[PBEsol] A15 niobium-three-tin (space group Pm-3n, no. 223), under 6 GPa: density of electronic states g(E) within roughly 0.2 eV on either side of the Fermi level = 1.408 states/eV per atom
[PBEsol] GeSSe, two-dimensional (2D) nanosheet (remark: doubtful): work function = 5.86 eV
[rev-vdW-DF2] SnZnS2 (space group R3m, no. 160), (0001) plane strained biaxially by +2.4%, remaining dimensions unchanged: average nearest-neighbour interatomic distance = 2.468 Å, minimum distance from S to its nearest neighbors = 2.293 Å, longest center-to-vertex distance in the S coordination polyhedron = 2.642 Å
[PBE+D3(BJ)] Cu2In5 (space group I4/mmm, no. 139) (remark: doubtful: it includes the strain energy of another functional's geometry): enthalpy of formation = 0.11 eV per atom